Calculated properties

## MgY₂HfO₆ (space group R3̄)
HSE06 hybrid DFT results
lowest zone-center optical phonon frequency (negative if imaginary): 126.0 cm^-1

## BaCrNiAs2 (space group I-4m2), at 12 GPa
DFT (PBEsol) results
total magnetic moment per atom: 0.3 μB per atom